First-principles data

At the MACE-MPA-0 (machine-learned potential) level, KNaBaSnO4 in P-1 shows a cell volume per atom of 17.4 Å³/atom.
According to r²SCAN+rVV10, an isolated sheet of S$_{4}$SnTi in P2/m, no. 10 (2-layer slab) has an electron affinity (EA) of 6.48 eV.